First-principles data

At the SevenNet-0 (machine-learned potential) level, a neutral lanthanum vacancy (VLa) in La2Ni2Zn (space group Immm, no. 71) (30-atom supercell, referenced to the pure elements) shows a formation energy E_f of 1.7 eV.
According to PBEsol, Na substituting for Ge in stannite Cu2ZnGeSe4 (space group I-42m) (1 in 4) (remark: doubtful: a missing or small moment may come from starting with too little spin, or none) has a calculated electronic gap between occupied and empty levels of 0.000 eV.
At the rev-vdW-DF2 level, TaPtSe5 (space group Cmcm) shows a formation energy of -0.5 eV atom⁻¹.
At the PBEsol level, a magnesium-on-gold substitution (MgAu) in FrAu3Se2 (space group P-3m1, no. 164) (1 out of 18) shows an energy of substitution of -0.2 eV.
At the BEEF-vdW level, a two-dimensional (2D) nanosheet of LuH2Br (space group R-3m, no. 166) (1L) shows a calculated direct band gap of 2.235 eV.
At the PBEsol level, an iridium-on-nickel substitution (IrNi) (site 2 of 7) in PdNi7Ge4 (space group Pm, no. 6) (1 out of 14) shows a near-Fermi-level density of states (DOS, window half-width ≈ 0.4 eV) of 0.457 states/eV per atom.
At the PBEsol level, B-vanadium(V) oxide shows a formation energy of -2.3 eV atom⁻¹. Experiment gives V2O5 (Pmmn) a formation enthalpy of -373 kcal/mol, or -2.31 eV/atom (298 K).
At the PBEsol level, the (11-20) surface plane of Sn2Ge3SeTe4 (space group R3m, no. 160) (6.4 Å thick) shows a calculated direct band gap of 0.419 eV.
At the PBEsol level, a lead-on-niobium substitution (PbNb) in wolframite-type indium niobate (1 out of 4) shows a net spin magnetic moment per cell of 1 μB and a highest spin moment of any atom of 0.118 μB.
At the TM level, the (001) surface of SrNbO3 (space group Pnma) (11.3 Å film) shows a work function Φ of 2.9 eV.
According to PBEsol, Hf substituting for Ti in ZrTiCu (space group P4/nmm) (1 in 8) has a near-Fermi-level density of states (DOS, window half-width ≈ 0.4 eV) of 0.771 states/eV per atom.
According to HSE06, In substituting for Ti (site 1 of 2) in NbTi3O8 (space group C2/m) (1 in 12) (remark: doubtful: the cells may differ in a second way, such as a distortion that only some of them made, so their differences needn't come from the stated change) has a near-Fermi-level density of states (DOS, window half-width ≈ 0.4 eV) of 0.233 states/eV per atom.
At the PBEsol level, Au3Ag3Al2 (space group P-62m, no. 189) shows a volume of 16 Å³/atom.
According to HSE06, the (11-20) surface plane of HfTi2SiC4 (space group P3m1, no. 156) (5.0 Å thick) has a surface energy of 2.0 J m⁻².
According to rVV10, a two-dimensional (2D) nanosheet of Cu2VS4 (space group P-42m, no. 111) (1L) has a work function Φ of 6.1 eV.
According to PBEsol, the (100) surface plane of IrAu2Zn5 (space group I4/mmm, no. 139) (10.0 Å thick) (remark: doubtful: the cells may differ in a second way, such as a distortion that only some of them made, so their differences needn't come from the stated change) has a work function Φ of 4.7 eV.
According to PBE0, BaCF (space group C2/m, no. 12) has a calculated largest spacing between adjacent energy levels near the Fermi level of 5.397 eV and a calculated electronic gap between occupied and empty levels of 5.397 eV.
According to LDA, the (11-20) surface of Ni2CuIn2 (space group P3m1) (8.4 Å film) (remark: doubtful: it includes the strain energy of another functional's geometry) has a surface energy of 1.3 J m⁻².
According to LDA, a neutral Pd vacancy in TiPdNiSn (space group F-43m) (32-atom cell, from the pure elements) (remark: doubtful: it includes the strain energy of another functional's geometry) has a formation energy E_f of 1.2 eV.
According to HSE06, Hg substituting for Cd (site 7 of 7) in Cd7Se5Te2 (space group R3m) (1 in 21) (remark: doubtful: it includes the strain energy of another functional's geometry) has an energy of substitution of 0.8 eV.
According to r2SCAN, a neutral scandium-on-aluminum antisite (ScAl) in ScGaAlN3 (space group Cmc21, no. 36) (24-atom supercell, referenced to the pure elements) has a formation energy E_f of -0.2 eV.
According to HSE06+D3, a two-dimensional (2D) nanosheet of Hf2PtSe3Te3 (space group Cm, no. 8) (1L) (remark: doubtful: the cells may differ in a second way, such as a distortion that only some of them made, so their differences needn't come from the stated change) has a calculated energy band gap of 0.9 eV.
At the HSE06 level, a zinc-on-silver substitution (ZnAg) (site 2 of 2) in Ag2SbAlTe4 (space group I-4, no. 82) (1 out of 10) shows a calculated largest spacing between adjacent energy levels near the Fermi level of 0.827 eV and a highest spin moment of any atom of 0.066 μB.
According to r2SCAN, a palladium-on-cobalt substitution (PdCo) in Sc2RuCo (space group P4/mmm, no. 123) (1 out of 8) has a near-Fermi-level density of states (DOS, window half-width ≈ 0.4 eV) of 0.535 states/eV per atom.
According to MACE-MPA-0 (machine-learned potential), BaZnAl3 (space group I-4m2, no. 119) has a lowest optical phonon frequency at Γ (imaginary shown as negative) of 51.36 cm^-1.
At the r2SCAN level, a neutral Ti vacancy in TiMo2Si2C5 (space group R3m) (40-atom cell) shows a near-Fermi-level density of states (DOS, window half-width ≈ 0.4 eV) of 0.346 states/eV per atom.
At the MACE-MPA-0 (machine-learned potential) level, Ti2Ta3NbMn6 (space group I4mm) shows a volume of 14 Å³/atom.
At the HISS+SOC level, the (100) surface plane of CaZrV2O8 (space group I-4m2, no. 119) (7.0 Å thick) shows an EA of 4.1 eV.
According to HSE06, scandium monogermanide (ScGe) (space group Pnma, no. 62) has a near-Fermi-level density of states (DOS, window half-width ≈ 0.4 eV) of 0.365 states/eV per atom.
At the LDA level, InSbTe3 (space group P2/m, no. 10) (remark: doubtful: it includes the strain energy of another functional's geometry) shows a formation energy of -0.2 eV atom⁻¹.
According to PBEsol, the (010) surface of Cd4HgS4Se (space group Cm) (8.3 Å film) has a surface energy of 0.4 J m⁻².
According to r2SCAN+SOC, a neutral platinum vacancy (VPt) in Mo2RhPt (space group Pmm2, no. 25) (32-atom supercell) has a near-Fermi-level density of states (DOS, window half-width ≈ 0.4 eV) of 0.703 states/eV per atom.